Calculated properties

near-interface H interstitial in the o-HfO₂(100)/a-SiO₂ stack, depth of 1.5 Å in amorphous SiO₂ from interface 2, 1 O neighbor(s) in charge state +1, 1 Hf and 1 Si neighbor(s) in charge state -1 by DFT (r2SCAN) (remark: one site in one model; its depth differs with its charge; the same calculation in HSE06 missed its lab check) -> (+1/-1) charge transition level above the VBM of orthorhombic HfO₂ 3.62 eV